## amorphous HfO2 with 6.7 OH per nm², reaction O-H* + MoCl5 → O-MoCl4* + HCl at a full inhibitor layer of bis(dimethylamino)dimethylsilane (bound by SiMe2(NMe2)2 + H* → SiC4H12N* + C2H7N; 1.7 per nm²), less one molecule per cell,, 1.19 nm² cell
r2SCAN+rVV10 results
remark: an unconfirmed saddle; one patch of a glass that a learned potential made
transition-state Bader charge of the reacting Cl atom: -0.60 e

## a-SiO2 slab with 4.1 surface OH per nm², reaction O-H* + Ru(EtCp)2 → O-Ru(EtCp)* + EtCpH (Ru(EtCp)2 = bis(ethylcyclopentadienyl)ruthenium) at a full inhibitor layer of octylphosphonic acid (bound by OctPO3H2 + OH* → PC8H18O3* + H2O; 4.1 per nm²), less one molecule per cell,, 1.45 nm² supercell
r2SCAN+rVV10 results
remark: not checked against measurements; from a constrained structure, not a true saddle; one patch of a glass that a learned potential made; the reference layer relaxed to a lower form; the slab has a lower form
transition-state energy relative to the separated reactants: 2.66 eV
transition-state energy relative to the adsorbed state: 3.39 eV

## bare Ru(0001) surface, reaction [C2H3O2]* + HfCp2Me2 → Me* + [C2H3O2]Hf(C5H5)2Me* (HfCp2Me2 = bis(cyclopentadienyl)dimethylhafnium) at a full inhibitor layer of acetic acid (bound by AcOH → C2H3O2* + ½ H2; 7.6 per nm²), less one molecule per cell,, 1.57 nm² supercell
r2SCAN+rVV10 results
remark: not checked against measurements; an unconfirmed saddle
transition-state energy relative to the separated reactants: 1.52 eV
transition-state energy relative to the adsorbed state: 2.02 eV

## TiN(100) (clean surface), bis(N,N'-diisopropylacetamidinato)manganese adsorbed on a full inhibitor layer of aniline (bound by aniline → C6H6N* + ½ H2; 4.5 per nm²), less one molecule per cell,, 1.78 nm² supercell
transition-state theory on optB88-vdW//r2SCAN+rVV10 results
remark: not checked against measurements; with estimated vibrations
Arrhenius activation energy Ea,des for desorption of the intact molecule, T = 250 °C: 1.08 eV
log10 of the molecular desorption rate constant in s⁻¹ at 150 °C: 7.9
log10 of the molecular desorption rate constant in s⁻¹ at 250 °C: 10.4
log10 of the molecular desorption rate constant in s⁻¹ at 350 °C: 12.0

## W(110), with half a layer of O in threefold hollows (2×1), reaction Mo(CO)6 → Mo(CO)5* + CO*, 1.13 nm² cell, gas at 10 Pa
transition-state theory on rev-vdW-DF2//r2SCAN+rVV10 results
remark: this method missed its lab check on sticking probabilities
common logarithm of the rate coefficient for the reverse process (per second) at 250 °C: 7.1